DFT results

Q: What does PET-OMAD-S (machine-learned potential) give for Ti2Zr3WC3 [P3m1]?
A: The shear modulus (Hill average) is 56.89 GPa, the Young's modulus (Hill average) is 150.3 GPa, the elastic constant C11 is 282.9 GPa, the elastic constant C12 is 72.39 GPa, the elastic constant C13 is 69.73 GPa and the elastic constant C33 is 268.2 GPa.

Task: estimate the HSE06 result for Mn2InGa [P4/mmm] (remark: doubtful; without LO-TO splitting).
Answer: top optical phonon 186 cm⁻¹

Task: estimate the r2SCAN+D3(BJ) result for W3MoS3Se5 [P3m1] (+2% biaxial strain in the (0001) plane, other dimensions held).
Answer: lowest optical phonon at the zone centre (negative if imaginary) 15.28 cm⁻¹

Q: What does EV93 give for Al3AsSb2 [P3m1]?
A: The hole mass (harmonic mean over directions) is 0.222 m_e.

Q: What does HSE06 give for Y4RuNi3 [P4/mmm]?
A: The energy of formation is -0.41 eV per atom.

Q: What does LDA give for half-Heusler HfPtGe [F-43m] (+3.6% uniaxial strain along [001])?
A: The energy relative to the unstrained cell is 9.186 meV/atom and the uniaxial stress, positive in tension is 4.432 GPa.

Task: estimate the PET-OMat-S (machine-learned potential) result for TaW2Ru [F-43m] (remark: without LO-TO splitting).
Answer: top optical phonon 188 cm⁻¹

Q: What does TPSSh give for PbGe3O8 [P2/m] (at the lattice parameters of SnGe3O8)?
A: The calculated band gap is 1.89 eV.

Task: estimate the AM05 result for ZrTa2B [C2/m].
Answer: density of states within about 0.4 eV of the Fermi level 0.713 states/eV per atom

Q: What does RPA@r2SCAN give for CoGaGe [F-43m]?
A: The energy of formation is -0.08 eV per atom.

Task: estimate the r²SCAN result for PbHg3ZnTe5 [R3m] (at the lattice parameters of CdHg3ZnTe5).
Answer: calculated smallest direct gap 0.510 eV

Task: estimate the HSE12s result for Hf2TiS2Se4 [P-3m1].
Answer: calculated smallest direct gap 0.621 eV

Task: estimate the SOGGA result for Cs2RbPF6 [Fm-3m] (at the lattice parameters of Cs2RbAsF6).
Answer: lowest optical phonon at the zone centre (negative if imaginary) -164.3 cm⁻¹, mean electronic relative permittivity 2.536, long-wavelength refractive index (mean over directions) 1.593 and birefringence (extraordinary less ordinary index) 0.000

Task: estimate the mTASK result for NaTlFe2O4 [C2].
Answer: largest spin moment on one atom 3.918 μB

Task: estimate the MACE-MPA-0 (machine-learned potential) result for Zn4RhCu [I4/mmm].
Answer: bulk modulus 90 GPa

Q: What does GGA-PBEsol give for NbCd3 [Pm-3m] (at the lattice parameters of NbIr3)?
A: The density of states within about 0.2 eV of the Fermi level is 0.298 states/eV per atom, the mean Fermi velocity is 6.041 10⁵ m/s, the Drude plasma energy (mean over directions) is 4.689 eV and the resistivity times mean free path, ρλ (mean over directions) is 15.18 10⁻¹⁶ Ω m².

Task: estimate the GGA-PBEsol result for Sc2ZnAl3 [R-3m] (biaxial ε∥ = +1.5%, (0001) plane) (remark: without LO-TO splitting).
Answer: top optical phonon 426 cm⁻¹

Q: What does PET-MAD-S 1.6 (machine-learned potential) give for Rb4PdPtH4 [Cmmm]?
A: The volume is 23.0 Å³ per atom.

Q: What does r²SCAN give for YAgTe2 [P3m1]?
A: The volume is 31.9 Å³ per atom.

Q: What does r²SCAN give for VPt3Zn2 [P4/mmm] (remark: without LO-TO splitting)?
A: The top optical phonon is 278 cm⁻¹.

Task: estimate the GGA-PBEsol result for Hg4SSeTe2 [R-3m] (at 1.5 GPa).
Answer: lowest optical phonon at the zone centre (negative if imaginary) -38.08 cm⁻¹

Q: What does PET-MAD-S 1.6 (machine-learned potential) give for KNaAg2Se2 [P-3m1]?
A: The volume is 24.9 Å³ per atom.

Q: What does SCAN+rVV10 give for Cd4ZnSSe4 [R3m]?
A: The hole mass (harmonic mean over directions) is 0.262 m_e.

Q: What does r2SCAN+SOC give for Zr6WPt [I4/mmm]?
A: The density of states within about 0.2 eV of the Fermi level is 1.037 states/eV per atom.